According to PBEsol+SOC, Nb3CrAl2B2 [P3m1] (on the lattice of Nb3CrAl2C2) has a calculated band-gap energy of 0.00 eV.
At the PET-OMat-S (machine-learned potential) level, tetragonal MnZn$_{2}$ [P4/mmm, No. 123] (remark: not the ground state) shows a formation enthalpy of 0.17 eV atom⁻¹.
According to r2SCAN, rhombohedral Mg$_{2}$Cd$_{5}$Se$_{2}$Te$_{5}$ [R3m, No. 160] has an average electron effective mass of 0.14 m_0.
According to PBEsol, Hf$_{2}$CS MAX phase [P6$_{3}$/mmc, No. 194] (-3% biaxial strain in the (0001) plane) has a volume per atom of 13.9 Å³ per atom.
According to r2SCAN, tetragonal Ag$_{2}$FeCuP$_{2}$O$_{8}$ [P$\bar{4}$, No. 81] (+1.5% uniaxial strain along [001]) has a volume per atom of 13.4 Å³ per atom.
According to r2SCAN, tetragonal NaF$_{5}$ [I4$_{1}$/amd, No. 141] (at 20 GPa) has a dilatation ΔV/V of -24.21 %.
According to WC, BaCdCu2P2 [P-3m1] has a mean density of states in a window of roughly ±0.2 eV centred on E$_{F}$ of 0.169 states/eV per atom.
At the r2SCAN level, CsRb2CdF5 [Immm] shows a volume per atom of 20.9 Å³ per atom.